Zr at the In position in bixbyite indium oxide (+1 charge state, on the C2 indium site) was studied in DFT-r2SCAN, where its Zr displacement from the ideal lattice site equals 0.00 Å.